Calculated properties

Cs2AgNp3S8 (space group P1) / r²SCAN+rVV10 / Vzz at the Ag nucleus -3.34 ×10²¹ V/m² / electric field gradient asymmetry η at the silver nucleus 0.75
SrMgIn2Ga2 (space group #164) / r²SCAN / Vzz at the Ga nucleus 3.28 ×10²¹ V/m² / electric field gradient asymmetry η at the gallium nucleus 0.00 / size of the Ga NMR quadrupolar coupling CQ 13.5 MHz / frequency of the uppermost Ga NQR line 6.77 MHz
manganese dioxide (space group #60) / r²SCAN+U / Vzz at the Mn nucleus 0.62 ×10²¹ V/m² / electric field gradient asymmetry η at the manganese nucleus 0.82 / size of the Mn NMR quadrupolar coupling CQ 4.98 MHz / frequency of the uppermost Mn NQR line 1.36 MHz / Vzz at the O nucleus -10.7 ×10²¹ V/m² / electric field gradient asymmetry η at the oxygen nucleus 0.27
Cs2IrF6 (space group P-3m1) / r²SCAN / Vzz at the Cs nucleus 2.26 ×10²¹ V/m² / electric field gradient asymmetry η at the cesium nucleus 0.00 / size of the Cs NMR quadrupolar coupling CQ 0.187 MHz / frequency of the uppermost Cs NQR line 0.040 MHz / Vzz at the F nucleus 16.7 ×10²¹ V/m² / electric field gradient asymmetry η at the fluorine nucleus 0.21
LaYNi2Si2 (space group #164) / r²SCAN / Vzz at the Ni nucleus 2.38 ×10²¹ V/m² / electric field gradient asymmetry η at the nickel nucleus 0.00 / size of the Ni NMR quadrupolar coupling CQ 9.31 MHz / frequency of the uppermost Ni NQR line 4.66 MHz / Vzz at the Si nucleus 1.33 ×10²¹ V/m² / electric field gradient asymmetry η at the silicon nucleus 0.00
AuRhS2 (space group #13) / r²SCAN / Vzz at the Rh nucleus 5.26 ×10²¹ V/m² / electric field gradient asymmetry η at the rhodium nucleus 0.40 / Vzz at the S nucleus -3.32 ×10²¹ V/m² / electric field gradient asymmetry η at the sulfur nucleus 0.98 / size of the S NMR quadrupolar coupling CQ 5.58 MHz / frequency of the uppermost S NQR line 3.20 MHz
LiMnInF6 (space group #102) / r²SCAN+U / Vzz at the Li nucleus -0.044 ×10²¹ V/m² / electric field gradient asymmetry η at the lithium nucleus 0.02 / size of the Li NMR quadrupolar coupling CQ 0.042 MHz / frequency of the uppermost Li NQR line 0.021 MHz / Vzz at the Mn nucleus 2.49 ×10²¹ V/m² / electric field gradient asymmetry η at the manganese nucleus 0.08
Ca7Ge2NbN9 (space group P21/m) / r²SCAN / Vzz at the Nb nucleus 12.8 ×10²¹ V/m² / electric field gradient asymmetry η at the niobium nucleus 0.31 / size of the Nb NMR quadrupolar coupling CQ 98.7 MHz / frequency of the uppermost Nb NQR line 16.3 MHz
Zr4TcZn3 (space group #123) / r²SCAN / Vzz at the Tc nucleus 3.63 ×10²¹ V/m² / electric field gradient asymmetry η at the technetium nucleus 0.00 / size of the Tc NMR quadrupolar coupling CQ 11.3 MHz / frequency of the uppermost Tc NQR line 1.88 MHz
ZrPd6Sb (space group #123) / r²SCAN / Vzz at the Zr nucleus -4.72 ×10²¹ V/m² / electric field gradient asymmetry η at the zirconium nucleus 0.00 / size of the Zr NMR quadrupolar coupling CQ 20.1 MHz / frequency of the uppermost Zr NQR line 6.03 MHz / Vzz at the Sb nucleus 1.98 ×10²¹ V/m² / electric field gradient asymmetry η at the antimony nucleus 0.00
La4CuGe3 (space group #25) / r²SCAN / Vzz at the Cu nucleus 6.09 ×10²¹ V/m² / electric field gradient asymmetry η at the copper nucleus 0.38 / size of the Cu NMR quadrupolar coupling CQ 32.4 MHz / frequency of the uppermost Cu NQR line 16.6 MHz
BaIrAl4 (space group Pmma) / r²SCAN / Vzz at the Ba nucleus -7.92 ×10²¹ V/m² / electric field gradient asymmetry η at the barium nucleus 0.64 / size of the Ba NMR quadrupolar coupling CQ 45.2 MHz / frequency of the uppermost Ba NQR line 24.1 MHz